Simulation summary

With DFT-r2SCAN, we obtain for the erbium tantalum oxide ErTa₇O₁₉ (P6̄c2) (remark: 4f moments left out) a net magnetization of 0.00 μB per atom.